Calculated properties

Sr2N (01-18) surface [R-3m, rhombohedral]
functional: r2SCAN+rVV10
surface energy σ: 0.69 J/m²

CuPtPSe2 [Cmc21, orthorhombic]
functional: r2SCAN+rVV10
volume per atom: 18.3 Å³ per atom

FeCuAl [P4/nmm], (102) surface
functional: r²SCAN
work function: 4.39 eV

BaZnOSe [Cmcm]
functional: HSE06
calculated smallest valence-to-conduction band separation at the same k-point: 3.01 eV

K2AgTaTe4 [Fddd]
functional: HSE06
calculated smallest valence-to-conduction band separation at the same k-point: 2.02 eV
calculated band gap with SOC: 1.96 eV

Ni8Zn (110) surface [I4/mmm, tetragonal]
functional: r²SCAN
surface energy σ: 2.27 J/m²

ordered Sc2Se0.5S2.5 [C2/m, monoclinic]
functional: r²SCAN
enthalpy of formation: -2.07 eV per atom

Ba6Ga5N [R-3c]
functional: r²SCAN
calculated band gap: 0.00 eV